First-principles data

* bare Cu(111) vs. a-SiO$_2$ (4.1 OH/nm²), initial uptake of tetrakis(dimethylamido)zirconium after the inhibitor bis(dimethylamino)dimethylsilane (100 Pa; a layer with a one-molecule gap in each cell wherever it stays), precursor supplied at 10 Pa: transition-state theory on r²SCAN+rVV10 (no better than guessing on published processes) (remark: this method missed its lab check on sticking probabilities; first steps on ideal surfaces, not a film's selectivity; one patch of a glass that a learned potential made; the slab has a lower form; this approach missed its lab check on selectivity; uptake on Cu(111) may be too high; uptake on SiO2 may be too high) orders of magnitude by which uptake on Cu(111) is faster than on SiO$_2$ at 150 °C 0.0, orders of magnitude by which uptake on Cu(111) is faster than on SiO$_2$ at 250 °C 0.0, orders of magnitude by which uptake on Cu(111) is faster than on SiO$_2$ at 350 °C 0.0